Simulation summary

r2SCAN molecular dynamics gives one impact of a neutral 50 eV Ar atom on Cl-passivated 2×1 Si(100) surface with each dimer atom capped by a single Cl (incident along the normal, aimed at a point 0.1 Å from the highest atom, which is Cl, on a line that passes 0.10 Å from Cl 1.9 Å above the top and 0.67 Å from Si at the top, slab at 0 K, at the moment of the greatest force on the projectile) (remark: one trajectory, not a mean) a force on the projectile of 77.2 eV/Å, a distance from the projectile to the nearest Cl atom of 1.35 Å, a depth of the projectile (below the host's highest atom, negative above it) of -3.05 Å and a kinetic energy of the projectile of 12.78 eV.
r2SCAN molecular dynamics predicts that one impact of a neutral 42 eV Ar atom on graphite (0001) substrate (incident along the normal, aimed at a point 0.1 Å from the middle of the widest gap between the top atoms, on a line that passes 1.32 Å from C at the top and 1.36 Å from C at the top, slab at 0 K, at the moment of the greatest force on the projectile) (remark: one trajectory, not a mean) has a force on the projectile of 34.9 eV/Å, a distance from the projectile to the nearest C atom of 1.79 Å and a depth of the projectile (below the host's highest atom, negative above it) of -0.99 Å.
r2SCAN molecular dynamics gives one impact of a neutral 5 eV H atom on bare Cu(111) surface (incident along the normal, on a line that passes 0.71 Å from Cu at the top and 1.90 Å from Cu at the top, slab at 0 K, at the moment of the greatest force on the projectile) (remark: one trajectory, not a mean; leaves out the loss to the electrons, which may be larger) a force on the projectile of 23.0 eV/Å, a distance from the projectile to the nearest Cu atom of 1.01 Å and a depth of the projectile (below the host's highest atom, negative above it) of -0.63 Å.
r2SCAN molecular dynamics gives one impact of a neutral 25 eV Cl atom on bare W(110) surface (normal impact on a slab at 0 K, aimed 0.1 Å away from the topmost W, with a top W atom 0.10 Å off the incident axis and another W, 2.1 Å deep, 1.48 Å off it, taken when the force acting on the projectile is strongest) (remark: one trajectory, not a mean) a force on the projectile of 103.2 eV/Å, a distance from the projectile to the nearest W atom of 1.42 Å, a depth of the projectile (below the host's highest atom, negative above it) of -1.39 Å and a kinetic energy of the projectile of 0.85 eV.